KGdW2O8 (C2/c): calculated and measured properties

Band gap. Calculations give 4.15 eV with r²SCAN, 5.23 eV with HSE and 4.19 eV with r2SCAN+U. Experiment gives 4.3 eV (single crystal) and 4.05 eV.

Lattice thermal conductivity at 300 K. Calculations give 1.8 W/(m K) with r²SCAN. Measurements give 3.3 W/(m K) (thermal conductivity, 298 K, undoped) and 3.8 W/(m K) (thermal conductivity, undoped).

Density. Calculations give 7.14 g/cm³ with r2SCAN+U and 7.14 g/cm³ with r²SCAN. In the lab it is 7.27 g/cm³ (single crystal) and 7.3 g/cm³ (monoclinic).